crystal, system, method, remark, result
Ru + Pb system (two neutral atoms in free space), "classical trajectories on the repulsive branch of the lowest potential curve found, at the stated c.m. energy", scalar-relativistic CCSD(T), "not checked against measurements; a point of its curve is missing; less sure, as one determinant describes the pair poorly", diffusion cross-section Q⁽¹⁾ at E = 100 eV 5.69 Å²; diffusion cross-section Q⁽¹⁾ at E = 300 eV 3.71 Å²; diffusion cross-section Q⁽¹⁾ at E = 1000 eV 2.12 Å²; diffusion cross-section Q⁽¹⁾ at E = 3000 eV 1.19 Å²
cobalt interstitial embedded in the layer of an unsupported 2H-MoSe2 monolayer, -, dielectric-dependent range-separated hybrid r2SCAN, -, most stable charge state for E_F at midgap 0.00 e; highest stable charge state 1 e; minimum stable charge state -1 e